First-principles data

* Rh_i in amorphous GeO₂, charge +1, Fermi level at mid-gap, mean over cells' lowest sites: r2SCAN+rVV10 on r2SCAN geometries (remark: not checked against measurements; a learned potential made the glass) incorporation energy with respect to bulk Rh 1.70 eV, incorporation energy relative to an isolated Rh atom -4.09 eV
* bare Ge(100) p(2×2) surface with tilted dimers, C atom (bonded to H and 2 C, and to Ge of the surface; one of 2 alike) of intact adsorbed Ru(EtCp)2, coverage 0.78 per nm²: r2SCAN ΔSCF on r2SCAN+rVV10 geometries (remark: its lab check passed, but had no case like this; partly dissociated, with a bond stretched by over 18%) C 1s core ionization energy (relative to the vacuum level of the surface with no adsorbate, calibrated using one experimental peak) 289.15 eV
* reaction HfF₄* + H* → HfF₃* + HF* on the Hf/N-terminated HfN(100) surface: RPBE//rev-vdW-DF2 (remark: a lower path, on which other bonds change too, may exist; freeing the products takes more than this barrier; a lower minimum lies just before the saddle; only an estimate, as no saddle converged; a reactant or product has no intact minimum) ΔE‡ from the separately adsorbed reactants 2.60 eV
* hydroxylated α-Al2O3(0001), with 15.3 bridging OH per nm², C atom (in C4FeO4; bonded to O and Fe; C-O 1.15 Å, C-Fe 1.79 Å; one of 2 alike) of the adsorbed product of the step Fe(CO)5 → Fe(CO)4* + CO, coverage 0.73 per nm²: r2SCAN+rVV10 (remark: the product may have lower forms) vertical distance above the highest heavy atom of the adsorbate-free surface 2.4 Å
* monoclinic zirconium dioxide, Nb_Zr-Fᵢ pair, charge +1, spin 1/2, about C1 symmetry, nucleus: F with 2 O at 2.11 to 2.36 Å and 3 Zr at 2.25 to 2.44 Å, part of the defect, 2.11 Å from the atom with the most spin: PBEsol on HSE06 geometries (remark: a lower, rearranged state exists; in a test radical the isotropic part was over 25% off the all-electron value) Fermi contact hyperfine constant for ¹⁹F 231 MHz, anisotropic ¹⁹F hyperfine constant b (A∥ = a + 2b) 192 MHz
* aniline adsorbed on bare amorphous HfO2, coverage 0.84 per nm², intact: r2SCAN+rVV10 (remark: one small patch, and a learned potential made the glass) shortest N(adsorbate)-Hf(surface) bond length 2.35 Å, N-H(ads)···O hydrogen bond length (shortest, H···O) 2.26 Å, maximum adsorption-induced C–N bond length change 0.050 Å, maximum adsorption-induced N–H bond length change 0.018 Å
* 4H-SiC [P63mc], Re on Si's site, 4H polytype, charge 0, spin 1/2, on the hexagonal site of Si, about Cs symmetry, nucleus: Si with 4 C at 1.88 to 1.90 Å, 3.1 Å from the atom with the most spin, mean of 2 alike: HSE06 hybrid DFT (remark: a mean over unlike nuclei or directions; the isotropic part lacks core polarization) ²⁹Si principal hyperfine coupling constant (smallest in magnitude) -40.6 MHz, ²⁹Si hyperfine parameter A2 (principal values ordered by magnitude) -40.7 MHz, ²⁹Si A-tensor eigenvalue of greatest magnitude -51.9 MHz
* amorphous 2:1:3 indium-gallium-zinc oxide, Zn atom (bonded to 5 O; to 4 O without the defect; 4.00 Å from the defect) at an O vacancy (charge 0; the missing O was bonded to 1 Ga and 3 Zn; nearest metals Ga at 1.6 Å, Zn at 1.7 Å, Zn at 1.9 Å, Zn at 2.4 Å and Zn at 3.4 Å): HSE06 on r2SCAN geometries (remark: such values missed their lab check; a learned potential made the glass; the sign means little, as η is near 1) C_Q(⁶⁷Zn) -9.3 MHz